Calculated properties

When an O atom (bonded to 2 In and 2 Zn; 3.57 Å from the defect) at an O vacancy holding one H (charge +1; as H on metal; the missing O was bonded to 3 In and 1 Zn; nearest metals Zn at 1.8 Å, In at 2.1 Å, In at 2.4 Å, In at 2.5 Å and Ga at 3.6 Å) in InGaZnO4 in the amorphous state is calculated with HSE06 on r2SCAN geometries (remark: such values missed their lab check; a learned potential made the glass), the quadrupole coupling C_Q of ¹⁷O is 3.44 MHz.